## Ge4La2Pd3Zn (C222, orthorhombic)
r2SCAN meta-GGA results
lattice constant a: 6.128 Å
lattice constant b: 6.148 Å
lattice constant c: 10.36 Å

## Mn3N, (11-20) film, about 8 Å thick, with Fe for the outermost Mn
r2SCAN meta-GGA results
remark: doubtful
work function: 4.10 eV